Simulation summary

At the MACE-MPA-0+D3(BJ) (machine-learned potential) level, BaAs2Nb2O9 (I4/mmm, No. 139) shows a frequency of the lowest Γ-point optical mode (negative values denote imaginary frequencies) of -268.6 1/cm.
According to HSE06, In2Au2Sn3 (I4/mmm, No. 139) (remark: doubtful: it includes the strain energy of another functional's geometry) has a formation energy per atom of 0.02 eV atom⁻¹.